rev-vdW-DF2 on r2SCAN+rVV10 geometries gives one In atom on free-standing pristine monolayer 1H-WSe2 (remark: not checked against measurements) a penetration barrier through the sheet from the landing site of 5.52 eV.
r2SCAN+rVV10 predicts that single Cr atom on suspended pristine graphene, 6% biaxial tension applied (remark: not checked against measurements; assumes that the spin changes freely) has a penetration barrier through the sheet from the landing site of 3.17 eV.
RPBE on r2SCAN+rVV10 geometries gives single Cs atom on freestanding pristine monolayer 1H-WS2 (remark: not checked against measurements) a penetration barrier through the sheet from the landing site of 15.53 eV and a through-plane migration barrier across the sheet from the deepest site of 15.55 eV.
HSE06+rVV10 on r2SCAN+rVV10 geometries predicts that one Mo atom adsorbed on 4% biaxially tensile-strained free-standing monolayer h-BN with a single B vacancy (remark: not checked against measurements; leaving the opening costs more) has a penetration barrier through the sheet from the landing site of 0.95 eV.
r2SCAN+rVV10 gives single Ir atom on free-standing graphene with a six-atom vacancy (one ring removed) whose 6 edge atoms are substituted by O (remark: not checked against measurements; assumes that the spin changes freely) a penetration barrier through the sheet from the landing site of 1.87 eV.
rev-vdW-DF2 on r2SCAN+rVV10 geometries gives one Na atom on a perfect, vacancy-free 1T-HfS2 ML sheet (freestanding) (remark: not checked against measurements; may not be converged) a penetration barrier through the sheet from the landing site of 4.86 eV.
HSE06+rVV10 on r2SCAN+rVV10 geometries gives one Ag adatom on free-standing monolayer 1H-MoS2 with two S vacancies, one per face at the closest possible separation, under 6% biaxial tensile strain (remark: not checked against measurements; leaving the opening costs more) a penetration barrier through the sheet from the landing site of 0.36 eV.
RPBE on r2SCAN+rVV10 geometries predicts that single W atom on suspended pristine single-layer 1H-WSe2, 6% biaxial tension applied (remark: not checked against measurements; a trap on the path costs more to leave) has a penetration barrier through the sheet from the landing site of 1.21 eV.
r2SCAN+rVV10 gives single Al atom on suspended pristine single-layer 1H-WSe2, 4% biaxial tension applied (remark: not checked against measurements) a penetration barrier through the sheet from the landing site of 1.49 eV and a through-plane migration barrier across the sheet from the deepest site of 1.67 eV.
r2SCAN+rVV10 gives one Mo atom on a free-standing graphene monolayer with a divacancy and 4 substitutional O at its rim (remark: not checked against measurements; the atom falls into the opening, which then holds it; a hop in from further out wasn't calculated; leaving the opening costs more) a penetration barrier through the sheet from the landing site of 0.00 eV.
rev-vdW-DF2 on r2SCAN+rVV10 geometries gives one Pt atom on free-standing monolayer 1H-MoS2 with a vacancy of one Mo and three of its S neighbours (cut from the upper face) (remark: not checked against measurements; a trap on the path costs more to leave; from below, a trap on the path costs more to leave; leaving the opening costs more) a through-sheet diffusion barrier from above, starting at the landing site of 0.06 eV and a penetration barrier from below, relative to the landing site of 0.53 eV.
r2SCAN+rVV10 predicts that single Ag atom on freestanding monolayer h-BN with a tetravacancy (one B and its three nearest neighbours missing) (remark: not checked against measurements; leaving the opening costs more) has a penetration barrier through the sheet from the landing site of 0.03 eV and a through-plane migration barrier across the sheet from the deepest site of 0.07 eV.
HSE06+rVV10 on r2SCAN+rVV10 geometries predicts that single Na atom on freestanding pristine monolayer 1H-WS2 (remark: not checked against measurements) has a penetration barrier through the sheet from the landing site of 8.84 eV.
rev-vdW-DF2 on r2SCAN+rVV10 geometries gives one Cu atom on free-standing monolayer 1H-MoSe2 with a vacancy of one Mo and three of its Se neighbours (cut from the upper face) (remark: not checked against measurements; leaving the opening costs more) a through-sheet diffusion barrier from above, starting at the landing site of 0.07 eV and a penetration barrier from below, relative to the landing site of 0.00 eV.
rev-vdW-DF2 on r2SCAN+rVV10 geometries gives Ta adatom on freestanding h-BN monolayer with one B vacancy and 3 O substituents on its rim (remark: not checked against measurements; a trap on the path costs more to leave; assumes that the spin changes freely) a penetration barrier through the sheet from the landing site of 0.60 eV.
r2SCAN+rVV10 gives single Hf atom on freestanding pristine monolayer 1H-MoTe2 (remark: not checked against measurements; the top is a crossing of two electronic states; a trap on the path costs more to leave; assumes that the spin changes freely) a penetration barrier through the sheet from the landing site of 0.39 eV.
r2SCAN+rVV10 predicts that one Ir atom on a free-standing 1H-WSe2 sheet with an isolated W vacancy (remark: not checked against measurements; a trap on the path costs more to leave; from below, a trap on the path costs more to leave; leaving the opening costs more) has a through-sheet diffusion barrier from above, starting at the landing site of 0.12 eV and a penetration barrier from below, relative to the landing site of 0.12 eV.
rev-vdW-DF2 on r2SCAN+rVV10 geometries predicts that one Li atom on free-standing monolayer 1H-WS2 with a vacancy of one W and all its six S neighbours (remark: not checked against measurements; the empty opening is metastable; leaving the opening costs more) has a penetration barrier through the sheet from the landing site of 0.01 eV.
RPBE on r2SCAN+rVV10 geometries predicts that single Ta atom on free-standing ML 1H-MoTe2 with one empty Te column (remark: not checked against measurements; leaving the opening costs more) has a penetration barrier through the sheet from the landing site of 0.95 eV.
rev-vdW-DF2 on r2SCAN+rVV10 geometries gives one Cr atom on free-standing monolayer 1H-WSe2 with two neighbouring empty Se columns (remark: not checked against measurements; assumes that the spin changes freely; leaving the opening costs more) a penetration barrier through the sheet from the landing site of 0.66 eV.
rev-vdW-DF2 gives single Li atom on freestanding 1H-TaS2 monolayer with one S vacancy in the top S layer (remark: not checked against measurements) a through-sheet diffusion barrier from above, starting at the landing site of 3.73 eV and a penetration barrier from below, relative to the landing site of 3.48 eV.
rev-vdW-DF2 on r2SCAN+rVV10 geometries predicts that one K atom on free-standing graphene with a Stone-Wales defect (remark: not checked against measurements) has a penetration barrier through the sheet from the landing site of 11.80 eV.
r2SCAN+rVV10 predicts that single Cd atom on defective monolayer h-BN (free-standing, single B vacancy) (remark: not checked against measurements; leaving the opening costs more) has a penetration barrier through the sheet from the landing site of 1.62 eV.
HSE06+rVV10 on r2SCAN+rVV10 geometries gives single Na atom on freestanding 1H-MoSe2 monolayer with one Se vacancy in the top Se layer (remark: not checked against measurements) a through-sheet diffusion barrier from above, starting at the landing site of 5.55 eV and a penetration barrier from below, relative to the landing site of 5.06 eV.
r2SCAN+rVV10 predicts that one Rh atom on a perfect, vacancy-free 1T-PtS2 ML sheet (freestanding) (remark: not checked against measurements; may not be converged; a trap on the path costs more to leave) has a penetration barrier through the sheet from the landing site of 2.35 eV.
RPBE on r2SCAN+rVV10 geometries gives one Mo atom on free-standing monolayer 1H-WSe2 with one Se vacancy in the upper face (remark: not checked against measurements; the top is a crossing of two electronic states; from below, a trap on the path costs more to leave) a through-sheet diffusion barrier from above, starting at the landing site of 3.50 eV and a penetration barrier from below, relative to the landing site of 0.69 eV.
r2SCAN+rVV10 gives one Hf atom on free-standing monolayer h-BN with a single N vacancy (remark: not checked against measurements; a trap on the path costs more to leave; from below, a trap on the path costs more to leave; the highest hop lies on one face, not in the crossing; leaving the opening costs more) a through-sheet diffusion barrier from above, starting at the landing site of 1.83 eV and a penetration barrier from below, relative to the landing site of 1.83 eV.
rev-vdW-DF2 on r2SCAN+rVV10 geometries predicts that one Zn atom on free-standing graphene with a four-atom hole (one C and its three neighbours) (remark: not checked against measurements; a lower path may be missing) has a penetration barrier through the sheet from the landing site of 1.34 eV.
rev-vdW-DF2 on r2SCAN+rVV10 geometries gives single Ir atom on freestanding InSe monolayer with one Se vacancy in the top Se layer (remark: not checked against measurements; a trap on the path costs more to leave; from below, a trap on the path costs more to leave) a through-sheet diffusion barrier from above, starting at the landing site of 1.02 eV and a penetration barrier from below, relative to the landing site of 0.50 eV.
RPBE on r2SCAN+rVV10 geometries gives one Sb atom on a suspended graphene membrane with a four-atom pore made by removing one C and the three atoms bonded to it (remark: not checked against measurements; leaving the opening costs more) a penetration barrier through the sheet from the landing site of 2.36 eV.
rev-vdW-DF2 on r2SCAN+rVV10 geometries gives single Li atom on freestanding monolayer 1H-WSe2 with an O_Se substitutional defect in the upper face (remark: not checked against measurements) a through-sheet diffusion barrier from above, starting at the landing site of 4.06 eV and a penetration barrier from below, relative to the landing site of 3.54 eV.
r2SCAN+rVV10 gives Zn adatom on a free-standing 1T-ZrS2 monolayer with a nearest-neighbour S divacancy across the layer, one vacancy in the top and one in the bottom face (remark: not checked against measurements; the empty opening is metastable) a penetration barrier through the sheet from the landing site of 0.90 eV.